r2SCAN+SOC gives the Pb(As) defect in LiRaAgAs2 (I-4m2) (1/10 substitution) an electronic density of states near the Fermi level (within about 0.4 eV) of 0.178 states/eV per atom.

GGA-PBEsol predicts that the neutral H(i) defect in Sr2Pt3Sn (R-3m) (24-atom host supercell) has an electronic density of states near the Fermi level (within about 0.4 eV) of 0.432 states/eV per atom.

HSEsol predicts that the Ga(B) defect in Sc2Rh5CuB2 (P4/mbm) (1/8 substitution) has an electronic density of states near the Fermi level (within about 0.4 eV) of 0.347 states/eV per atom.

HSE06 hybrid DFT predicts that the W(Nb) defect in Ta2NbCN2 (P3m1) (1/4 substitution) has an electronic density of states near the Fermi level (within about 0.4 eV) of 0.307 states/eV per atom.

GGA-PBEsol gives the Zr(Nb) defect in Mg4NbRh5 (P4/mmm) (1/4 substitution) an electronic density of states near the Fermi level (within about 0.4 eV) of 0.586 states/eV per atom.

r2SCAN+SOC gives ordered In0.75Al0.25Sb (P-1) an electronic density of states near the Fermi level (within about 0.4 eV) of 0.513 states/eV per atom.

MS1 predicts that the Pb(Sb) defect in Rh4Zn3Sb (I4/mmm) (1/4 substitution) has an electronic density of states near the Fermi level (within about 0.4 eV) of 0.260 states/eV per atom.

HSE06 hybrid DFT predicts that Zr6IrSb2 (P31m) has an electronic density of states near the Fermi level (within about 0.4 eV) of 0.556 states/eV per atom.

N12 gives a two-dimensional (2D) nanosheet of HfTi2VSe8 an electronic density of states near the Fermi level (within about 0.4 eV) of 0.430 states/eV per atom, a spin polarization ratio near the Fermi energy of 48.43 % and a largest atomic spin magnetic moment of 1.098 Bohr magnetons.

HSE06 hybrid DFT predicts that the Ge(In) defect in LaInAl (P31m) (1/9 substitution) has an electronic density of states near the Fermi level (within about 0.4 eV) of 0.467 states/eV per atom.

HSE06 hybrid DFT gives CaLa3Se4 (Cmmm) an electronic density of states near the Fermi level (within about 0.4 eV) of 0.406 states/eV per atom.

vdW-DF predicts that Mg2Si (P4/nmm) (remark: doubtful) has an electronic density of states near the Fermi level (within about 0.4 eV) of 0.250 states/eV per atom.

HSE06 hybrid DFT predicts that Nb2RuCo3 (P63/mmc) has an electronic density of states near the Fermi level (within about 0.4 eV) of 0.633 states/eV per atom, a spin polarization ratio near the Fermi energy of 1.82 % and a largest atomic spin magnetic moment of 2.044 Bohr magnetons.

r2SCAN+SOC predicts that a neutral H interstitial in MgIr2In (P4/mmm) (32-atom cell) has an electronic density of states near the Fermi level (within about 0.4 eV) of 0.303 states/eV per atom.

rVV10 predicts that a neutral Te-on-Se antisite (next to 3 Hf) in HfZrSe2Te2 (P-3m1) (48-atom cell) has an electronic density of states near the Fermi level (within about 0.4 eV) of 0.244 states/eV per atom.

HSE06 hybrid DFT gives the neutral V(N) defect (site 1 of 2) in YHf2N3 (Immm) (30-atom host supercell) an electronic density of states near the Fermi level (within about 0.4 eV) of 0.221 states/eV per atom.

GGA-PBEsol predicts that NbVMoSi (Ama2) has an electronic density of states near the Fermi level (within about 0.4 eV) of 0.748 states/eV per atom, a VRH shear modulus G of 119.3 GPa, a VRH-averaged elastic modulus E of 303.9 GPa, a highest Gamma-point phonon wavenumber of the calculated cell of 331.9 1/cm, a mixing enthalpy with respect to P42/mmc V2MoSi and P42/mmc Nb2MoSi of 12.35 meV atom⁻¹ and an isotropic Poisson ratio (VRH) of 0.274.

r2SCAN-L gives Mg3La3PdAu2 (P31m) an electronic density of states near the Fermi level (within about 0.4 eV) of 0.857 states/eV per atom.

HSE06 hybrid DFT gives the Zn(Mg) defect in MgYIn (P-62m) (16.7% Zn doping) an electronic density of states near the Fermi level (within about 0.4 eV) of 0.189 states/eV per atom.

HSE06 hybrid DFT gives the Ge(Nb) defect in cubic perovskite BaNbO3 (12.5% Ge doping) an electronic density of states near the Fermi level (within about 0.4 eV) of 0.218 states/eV per atom.

HSE06 hybrid DFT predicts that the Na(Zr) defect (8-fold site) in ZrNiCuAl (P-6m2) (1/8 substitution) has an electronic density of states near the Fermi level (within about 0.4 eV) of 0.424 states/eV per atom.

DFT-LDA gives Au3In4 (C2/m) an electronic density of states near the Fermi level (within about 0.4 eV) of 0.376 states/eV per atom.

r2SCAN meta-GGA gives Mo2Cr3C2 (C2/m) an electronic density of states near the Fermi level (within about 0.4 eV) of 0.667 states/eV per atom, a VRH shear modulus G of 153.4 GPa, a VRH-averaged elastic modulus E of 396.7 GPa, an isotropic Poisson ratio (VRH) of 0.293, a polycrystalline P-wave velocity of 7.873 km/s and a transverse elastic wave velocity in the polycrystal of 4.260 km/s.

rVV10 predicts that the Br(S) defect in ordered FeS0.5Se0.5 (P4mm) (1/8 substitution) (remark: doubtful) has an electronic density of states near the Fermi level (within about 0.4 eV) of 0.738 states/eV per atom, a spin polarization ratio near the Fermi energy of -2.92 %, a total spin magnetic moment of the cell of 5.497 Bohr magnetons and a largest atomic spin magnetic moment of 2.081 Bohr magnetons.

GGA-PBEsol predicts that the Ag(Hf) defect in Hf2Si (I4/mcm) (1/16 substitution) has an electronic density of states near the Fermi level (within about 0.4 eV) of 0.577 states/eV per atom.

r2SCAN meta-GGA predicts that Ni substituting for Co in CoB (I41/amd) (1 in 16) has an electronic density of states near the Fermi level (within about 0.4 eV) of 0.572 states/eV per atom.

r2SCAN meta-GGA predicts that the Cu(Mn) defect in Mn2Rh3Sb (P-3m1) (1/12 substitution) has an electronic density of states near the Fermi level (within about 0.4 eV) of 0.331 states/eV per atom, a spin polarization ratio near the Fermi energy of 36.52 %, a total spin magnetic moment of the cell of 54.06 Bohr magnetons and a largest atomic spin magnetic moment of 3.978 Bohr magnetons.

HSE06 hybrid DFT predicts that the neutral V(Zr) defect (13-fold site) in Zr6CoSn2 (P-62m) (27-atom host supercell) has an electronic density of states near the Fermi level (within about 0.4 eV) of 0.691 states/eV per atom.

rev-vdW-DF2 predicts that A15 V3Au (Pm-3n) has an electronic density of states near the Fermi level (within about 0.4 eV) of 1.430 states/eV per atom.

GGA-PBEsol predicts that the neutral V(Mg) defect (site 2 of 3) in Ba2Mg4GaSn3 (P-4m2) (30-atom host supercell) has an electronic density of states near the Fermi level (within about 0.4 eV) of 0.454 states/eV per atom.

r2SCAN meta-GGA predicts that Np2Se5 (P42/nmc) has an electronic density of states near the Fermi level (within about 0.4 eV) of 0.573 states/eV per atom, a spin polarization ratio near the Fermi energy of 77.86 % and a largest atomic spin magnetic moment of 3.383 Bohr magnetons.

PBEsol+SOC predicts that InSnO2 (C2/m) has an electronic density of states near the Fermi level (within about 0.4 eV) of 0.139 states/eV per atom.